Calculations on the beryllium zinc sulfide BeZnS2 (P3m1, no. 156) (with -3% equibiaxial strain applied parallel to (0001)) with HSE06 yield a calculated maximum gap around the Fermi energy of 4.110 eV and a calculated E_gap (HOMO-LUMO) of 4.110 eV. With LDA, we obtain for neutral S on the Te site (S_Te) in SnMgSTe (R3m, no. 160) (28-atom simulation cell) a calculated maximum gap around the Fermi energy of 0.246 eV and a calculated E_gap (HOMO-LUMO) of 0.246 eV. Calculations on a neutral As-on-B antisite in cristobalite-type BAsO4 (I-4) (30-atom cell) with HSE06@PBE yield a calculated maximum gap around the Fermi energy of 4.184 eV and a calculated E_gap (HOMO-LUMO) of 4.184 eV. Calculations on neutral S on the Se site (S_Se) in ordered Zn0.5Hg0.5S0.75Se0.25 (Pmm2, no. 25) (32-atom simulation cell) with HSE06@PBE yield a calculated maximum gap around the Fermi energy of 1.187 eV and a calculated E_gap (HOMO-LUMO) of 1.187 eV. Calculations on the strontium lead titanium oxide SrPbTi2O6 (P4mm, no. 99) with mBJ yield a calculated maximum gap around the Fermi energy of 2.097 eV and a calculated E_gap (HOMO-LUMO) of 2.097 eV. As measured, Pb0.5Sr0.5TiO3 (alloy) has an optical gap of 3.55 eV (film). With r2SCANh, we obtain for neutral interstitial O (O_i) in ordered Mg0.5Hg0.5Se0.5Te0.5 (P3m1, no. 156) (36-atom simulation cell) a calculated maximum gap around the Fermi energy of 0.773 eV, a calculated E_gap (HOMO-LUMO) of 0.773 eV and a maximum atom-resolved spin moment of 0.001 μ_B. Calculations on a substitutional N impurity at the O site (N_O) (next to 1 Zr) in ordered PbZr0.5Ti0.5O3 (P4mm, no. 99) (1 in every 24 substituted) with WC (remark: doubtful: the moment doesn't fit the electron count, so bands are partly filled on this k-mesh) yield a calculated maximum gap around the Fermi energy of 1.321 eV and a calculated E_gap (HOMO-LUMO) of 0.000 eV. With GGA-PBE, we obtain for a substitutional O impurity at the N site (O_N) (next to 3 Ge and 1 Zn) in zinc germanium nitride (R3m, no. 160) (1 in every 14 substituted) a calculated maximum gap around the Fermi energy of 0.202 eV and a calculated E_gap (HOMO-LUMO) of 0.000 eV. Measurements on undoped ZnGeN2 (Pna21) find a band gap of 3.3 eV (approximate value). Calculations on ordered Sn0.75Ge0.25O2 (Immm, no. 71) with r²SCAN yield a calculated maximum gap around the Fermi energy of 1.718 eV and a calculated E_gap (HOMO-LUMO) of 1.718 eV. Calculations on ordered Sc0.5Al0.5N (P4/mmm, no. 123) (with +2% equibiaxial strain applied parallel to (001)) with GGA-PBEsol yield a calculated maximum gap around the Fermi energy of 0.676 eV and a calculated E_gap (HOMO-LUMO) of 0.676 eV. Calculations on ordered Ga0.75Al0.25P0.125As0.875 (P3m1, no. 156) with r²SCAN yield a calculated maximum gap around the Fermi energy of 1.110 eV and a calculated E_gap (HOMO-LUMO) of 1.110 eV. Calculations on B6P (R-3m) with GGA-PBEsol yield a calculated maximum gap around the Fermi energy of 2.391 eV and a calculated E_gap (HOMO-LUMO) of 2.391 eV. In experiments on it, the band gap is 3.4 eV (rhombohedral, 298 K, indirect). With r2SCAN+rVV10, we obtain for a substitutional In impurity at the La site (In_La) in lanthanum lutetium fluoride LaLuF6 (P2/m, no. 10) (1 in every 4 substituted) a calculated maximum gap around the Fermi energy of 6.023 eV and a calculated E_gap (HOMO-LUMO) of 6.023 eV. Calculations on cuprite (cuprous oxide) with GGA-PBEsol yield a calculated maximum gap around the Fermi energy of 0.557 eV and a calculated E_gap (HOMO-LUMO) of 0.557 eV. Experimentally, it has a band gap of 2.17 eV (cuprite). Calculations on rutile GeO2 (P42/mnm) with HSE06 yield a calculated maximum gap around the Fermi energy of 3.548 eV and a calculated E_gap (HOMO-LUMO) of 3.548 eV. As measured, it has a band gap of 4.6 eV (rutile). Calculations on ordered Ba0.5Sr0.5TiO3 (R3m, no. 160) with PBE0 yield a calculated maximum gap around the Fermi energy of 4.374 eV and a calculated E_gap (HOMO-LUMO) of 4.374 eV. In experiments on Ba0.5Sr0.5TiO3 (alloy, Pm-3m), the optical gap is 3.2 eV (film, spin-coated at 8000 rpm on Si, annealed at 850 C, Tauc plot from reflectance). Calculations on a 2D form of hafnium zirconium platinum sulfide HfZrPtS6 with HSE06@PBE yield a calculated maximum gap around the Fermi energy of 2.194 eV and a calculated E_gap (HOMO-LUMO) of 2.194 eV. With HSE06, we obtain for a neutral O self-interstitial (O_i) in calcite-type iron borate (40-atom simulation cell) a calculated maximum gap around the Fermi energy of 3.530 eV, a calculated E_gap (HOMO-LUMO) of 3.530 eV, a net spin magnetic moment per cell of 0.000 μ_B and a maximum atom-resolved spin moment of 4.075 μ_B. With HSE06@PBE, we obtain for ordered CdS0.75Se0.25 (P3m1, no. 156) a calculated maximum gap around the Fermi energy of 1.682 eV and a calculated E_gap (HOMO-LUMO) of 1.682 eV. Calculations on the zinc aluminum sulfide Zn3Al2S6 (R3, no. 146) with HSEsol yield a calculated maximum gap around the Fermi energy of 3.767 eV and a calculated E_gap (HOMO-LUMO) of 3.767 eV. With HSE06@PBE, we obtain for a substitutional P impurity at the O site (P_O) in sinoite (disilicon dinitride oxide) (25% P substitution) a calculated maximum gap around the Fermi energy of 3.123 eV, a calculated E_gap (HOMO-LUMO) of 1.964 eV, a net spin magnetic moment per cell of 1 μ_B and a maximum atom-resolved spin moment of 0.295 μ_B. Calculations on ordered Zn0.4Cd0.6S0.8Te0.2 (I-4m2, no. 119) with r²SCAN yield a calculated maximum gap around the Fermi energy of 0.910 eV and a calculated E_gap (HOMO-LUMO) of 0.910 eV. Calculations on Bi substituting for S (site 3 of 5) in Cd3Zn3S5Se (P3m1) (1 in 15) with HSE06 yield a calculated maximum gap around the Fermi energy of 0.910 eV and a calculated E_gap (HOMO-LUMO) of 0.000 eV. Calculations on a substitutional Ga impurity at the Ti site (Ga_Ti) in Ti3Si3N8 (P-6, no. 174) (1 in every 6 substituted) with GGA-PBEsol (remark: doubtful: the moment doesn't fit the electron count, so bands are partly filled on this k-mesh) yield a calculated maximum gap around the Fermi energy of 1.818 eV and a calculated E_gap (HOMO-LUMO) of 0.000 eV. Calculations on neutral interstitial Li (Li_i) in B4NP3 (Pmm2, no. 25) (32-atom simulation cell) with HSE06 yield a calculated maximum gap around the Fermi energy of 1.411 eV and a calculated E_gap (HOMO-LUMO) of 0.000 eV. With PBEsol+D3, we obtain for a substitutional Cl impurity at the O site (Cl_O) (site 3 of 3) in a sheet of SbAsO4 (1 in every 16 substituted) a calculated maximum gap around the Fermi energy of 1.551 eV and a calculated E_gap (HOMO-LUMO) of 0.477 eV. Calculations on a 2D form of tungsten diselenide with LDA yield a calculated maximum gap around the Fermi energy of 1.680 eV and a calculated E_gap (HOMO-LUMO) of 1.680 eV. With rVV10, we obtain for GeAs11Te18 (Cm, no. 8) a calculated maximum gap around the Fermi energy of 0.284 eV and a calculated E_gap (HOMO-LUMO) of 0.000 eV. Calculations on Au substituting for Mg (site 1 of 2) in CaMg3H8 (Immm) (1 in 6) with r²SCAN yield a calculated maximum gap around the Fermi energy of 0.751 eV and a calculated E_gap (HOMO-LUMO) of 0.000 eV. With GFN1-xTB (tight binding), we obtain for a substitutional Sb impurity at the Ge site (Sb_Ge) in ordered Ge0.2Si0.8C (I-4, no. 82) (1 in every 4 substituted) a calculated maximum gap around the Fermi energy of 2.091 eV and a calculated E_gap (HOMO-LUMO) of 0.000 eV. With r2SCAN0, we obtain for a neutral missing O atom (Va_O) (2-fold site) in cesium scandium vanadium oxide Cs3ScV2O8 (P-3m1, no. 164) (28-atom simulation cell) a calculated maximum gap around the Fermi energy of 2.668 eV and a calculated E_gap (HOMO-LUMO) of 2.478 eV. Calculations on ordered AlP0.75As0.25 (Cm, no. 8) with HSE06 yield a calculated maximum gap around the Fermi energy of 2.189 eV and a calculated E_gap (HOMO-LUMO) of 2.189 eV.